Calculated properties

At the r2SCAN+rVV10 level, NiWP2 (P63/mmc, no. 194) shows a density of states within about 0.2 eV of the Fermi level of 0.234 states/eV per atom.
At the HSE12 level, CV2 (P-3m1, no. 164) (uniaxial strain ∥ [0001]: +1%) shows a density of states within about 0.2 eV of the Fermi level of 0.302 states/eV per atom, a mean Fermi velocity of 3.006 10⁵ m/s, an energy relative to the unstrained cell of 1.658 meV/atom and a uniaxial stress, positive in tension of 5.168 GPa.
At the DFT (r2SCAN) level, Sr2CuS3 (Immm, no. 71) shows a density of states within about 0.2 eV of the Fermi level of 0.112 states/eV per atom.
At the DFT (r2SCAN) level, RbNaCdF6 (P312, no. 149) (remark: doubtful: a missing or small moment may come from starting with too little spin, or none) shows a density of states within about 0.2 eV of the Fermi level of 1.218 states/eV per atom.
At the vdW-DF3-opt2 level, Zr2TiVN4 (P3m1, no. 156) shows a density of states within about 0.2 eV of the Fermi level of 0.541 states/eV per atom.
At the DFT (PBEsol) level, ScTiCo4 (F-43m, no. 216) shows a density of states within about 0.2 eV of the Fermi level of 1.099 states/eV per atom, a shear modulus (Hill average) of 97.01 GPa, a Young's modulus (Hill average) of 251.2 GPa, an elastic constant C11 of 301.4 GPa, an elastic constant C12 of 155.6 GPa and an elastic constant C44 of 117.4 GPa.
At the DFT (PBEsol) level, ZrAuCu4 (F-43m, no. 216) ((111)-plane biaxial strain: +1.6%, cell clamped out of plane) shows a density of states within about 0.2 eV of the Fermi level of 0.561 states/eV per atom, an energy relative to the unstrained cell of 8.299 meV/atom and a mean in-plane stress, positive in tension of 5.811 GPa.
According to DFT (PBEsol), vanadium monoselenide (VSe) (P63/mmc, no. 194) (ε_biax = -1.6% in the (0001) plane) (remark: not the ground state) has a density of states within about 0.2 eV of the Fermi level of 1.113 states/eV per atom, a mean Fermi velocity of 2.255 10⁵ m/s, a spin polarisation near the Fermi level of 42.27 %, a largest spin moment on one atom of 1.726 μB, an energy relative to the unstrained cell of 2.053 meV/atom and a mean in-plane stress, positive in tension of -1.114 GPa.
According to DFT (r2SCAN), NbGa (Cmcm, no. 63) ((010)-plane biaxial strain: -1.5%, cell clamped out of plane) (remark: doubtful: the average over energy may be far from the value at the Fermi level itself, and can even change the other way) has a density of states within about 0.2 eV of the Fermi level of 0.238 states/eV per atom.
According to r2SCAN+D3(BJ)-ATM+SOC, ScCu2Zn (Fm-3m, no. 225) has a density of states within about 0.2 eV of the Fermi level of 0.557 states/eV per atom and a mean Fermi velocity of 5.263 10⁵ m/s.
According to hybrid DFT (HSE06), inverse Heusler Mn2FeAl (F-43m) has a density of states within about 0.2 eV of the Fermi level of 0.382 states/eV per atom, a spin polarisation near the Fermi level of -40.21 % and a largest spin moment on one atom of 4.302 μB.
At the hybrid DFT (HSE06) level, ScZrP (P4/nmm, no. 129) shows a density of states within about 0.2 eV of the Fermi level of 0.692 states/eV per atom.
According to PBEsol+D3(BJ), Cu5Ge (Cmmm) has a density of states within about 0.2 eV of the Fermi level of 0.307 states/eV per atom.
At the optPBE-vdW level, ordered TiSi0.5Sn0.5 (I-4m2, no. 119) shows a density of states within about 0.2 eV of the Fermi level of 0.858 states/eV per atom and a mean Fermi velocity of 2.869 10⁵ m/s.
At the DFT (LDA) level, YCoAl5 (P4/mmm) (+3% uniaxial strain along [100]) shows a density of states within about 0.2 eV of the Fermi level of 0.282 states/eV per atom.
According to DFT (PBEsol), BaPdAsO6 (P312, no. 149) has a density of states within about 0.2 eV of the Fermi level of 0.634 states/eV per atom, a shear modulus (Hill average) of 40.99 GPa, a Young's modulus (Hill average) of 108.7 GPa, an elastic constant C11 of 201.8 GPa, an elastic constant C12 of 101.9 GPa and an elastic constant C13 of 60.11 GPa.
At the r2SCAN-L level, Zr2N2Te (P63/mmc, no. 194) shows a density of states within about 0.2 eV of the Fermi level of 0.091 states/eV per atom.
At the DFT (LDA) level, Sr2RhAuN (P4/mmm, no. 123) shows a density of states within about 0.2 eV of the Fermi level of 0.397 states/eV per atom.
At the r2SCAN+SOC level, Ba2Pd3Ga (Pmm2, no. 25) (at the lattice parameters of Ba2Au3Ga) shows a density of states within about 0.2 eV of the Fermi level of 0.438 states/eV per atom.
At the hybrid DFT (HSE06) level, Mg3NbIr4 (P4/mmm) shows a density of states within about 0.2 eV of the Fermi level of 0.191 states/eV per atom.
At the r2SCAN+SOC level, Sc2ZrPdCu2Al3 (Amm2, no. 38) (remark: doubtful: it relaxed to a cell whose proportions differ from the given one's by over 8%) shows a density of states within about 0.2 eV of the Fermi level of 0.705 states/eV per atom.
At the optPBE-vdW level, niobium monoxide (NbO) (P4/nmm, no. 129) (at the lattice parameters of VO) shows a density of states within about 0.2 eV of the Fermi level of 0.372 states/eV per atom and a mean Fermi velocity of 6.618 10⁵ m/s.
According to DFT (r2SCAN), SrMgAu5 (I-4m2, no. 119) has a density of states within about 0.2 eV of the Fermi level of 0.345 states/eV per atom.
According to optB88-vdW, LaRu2Si2N (I4/mmm, no. 139) (+3% strain along the [110] axis, no transverse cell relaxation) has a density of states within about 0.2 eV of the Fermi level of 0.256 states/eV per atom, an energy relative to the unstrained cell of 11.00 meV/atom and a uniaxial stress, positive in tension of 7.053 GPa.